Computed values

| Formula | Symmetry | System | Functional | Surface energy γ [J/m²] |
|---|---|---|---|---|
| rhombohedral BiLa6O12 (14-50) | #148 | outermost layer 2 O, subsurface La6BiO8 | r²SCAN | 0.9 |
| MAX-phase GaMo2C (10-10) | - | outermost layer Ga (out of Mo2Ga), subsurface 2 Mo (out of Mo2Ga) and 2 C | r²SCAN | 1.7 |
| Ruddlesden-Popper CoSr2O4 (101) | - | outermost layer half a plane of O, subsurface Sr | r²SCAN | 1.2 |
| Nb9MoO25 | C2 | (10-1) surface, ending in half a plane of O over NbO | r2SCAN+U | 0.8 |
| hexagonal PdCeAs (10-10) | #194 | outermost layer half a plane of Ce, subsurface PdAs | r²SCAN | 1.4 |
| orthorhombic Mn2Sr2O5 (100) | #55 | outermost layer O (out of SrO), subsurface Mn, Sr (out of SrO) and O | r2SCAN+U | 1.4 |
| orthorhombic Cu2SrS2 (210) | #62 | outermost layer S, subsurface S and Sr | r²SCAN | 0.7 |
| hexagonal Ga3Y10Sb3 (10-10) | #189 | outermost layer GaSb, subsurface 2 Y | r²SCAN | 1.1 |
| TbRhIn5 | P4/mmm | (112) surface, ending in 2 In over TbRhIn | r²SCAN | 0.9 |
| HoRh | Pm-3m | (100) surface, ending in half a plane of Ho over Rh | r²SCAN | 1.8 |
| MoSi2 | Pnma | (001) surface, ending in Mo over Si | r²SCAN | 2.8 |
| cubic Laves phase Rh2Eu (311) | - | outermost layer half a plane of Rh, subsurface Eu | r²SCAN | 1.6 |
| monoclinic BiMnO5P (10-1) | #14 | outermost layer O, subsurface O, O and BiMn | r2SCAN+U | 0.6 |
| MgIr2 | P63/mmc | (10-10) surface, ending in Mg2Ir over 2 Ir | r²SCAN | 2.0 |
| orthorhombic Zn2GeAs4 (001) | #62 | outermost layer 2 As, subsurface 2 Zn | r²SCAN | 0.4 |
| hexagonal zinc sulfide (10-10) | #186 | outermost layer Zn5S5, subsurface Zn6S6 | r²SCAN | 0.9 |
| SrPd2P2 | I4/mmm | (101) surface, ending in P over Pd | r²SCAN | 1.0 |
| monoclinic CuCa (101) | #11 | outermost layer Cu, subsurface 4 Ca | r²SCAN | 0.6 |
| perovskite YTiO3 | Pnma | (100) surface, ending in 2 O over Y | r²SCAN | 1.3 |
| melilite-type strontium zinc silicate (100) | - | outermost layer O, subsurface Sr | r²SCAN | 1.3 |
| rhombohedral CaSnB2O6 (0001) | #148 | outermost layer half a plane of Ca, subsurface BO3 | r²SCAN | 1.2 |
| orthorhombic PdS2 | Pbca | (001) surface, ending in S over Pd | r2SCAN+rVV10 | 0.2 |
| monoclinic PdY2Si2 (20-1) | #12 | outermost layer Y, subsurface Si, Y and Si | r²SCAN | 1.1 |
| monoclinic cesium lanthanum sulfate (10-1) | #14 | outermost layer half a plane of O, subsurface half a plane of O, half a plane of O, S, half a plane of O, CsLaO, S, O, O, O, O, O, O, S, CsLaO and 2 O | r²SCAN | 0.3 |
| orthorhombic SnIrY (100) | #62 | outermost layer Y, subsurface Sn | r²SCAN | 1.3 |
| orthorhombic PtTm2 (010) | #62 | outermost layer PtTm2, subsurface PtTm2 | r²SCAN | 1.2 |
| La5Ni2Al3 | Cmcm | (100) surface, ending in La over Al | r²SCAN | 1.0 |
| orthorhombic Nd2NCl3 (010) | #60 | outermost layer 0.5 Cl (out of NCl), subsurface Nd, Cl, NCl0.5 (out of NCl) and Cl | r²SCAN | 0.4 |
| NP-SnPdLa (101) | - | outermost layer La, subsurface SnPdLa | r²SCAN | 0.8 |
| YbNi2Ge2 | I4/mmm | (001) surface, ending in half a plane of Yb over Ge | r²SCAN | 1.4 |
| orthorhombic IrZr3S (130) | #63 | outermost layer ZrIr, subsurface 2 Zr | r²SCAN | 1.4 |
| monoclinic Ga3CuYb (112) | #12 | outermost layer Cu, subsurface Ga | r²SCAN | 1.0 |